Calculated properties

Crystal & System & Functional & Remark & Stable charge state across the 4H-SiC band gap [e] \\
\hline
P on Si's site near the interface of nitrided SiO2 on the polar faces of 4H-SiC & 0.7 Å into the 4H-SiC from interface 1 (4H-SiC Si face (0001), SiO$_{2}$ nitrided) & HISS & one site in one model; shallow levels aren't counted & 1 \\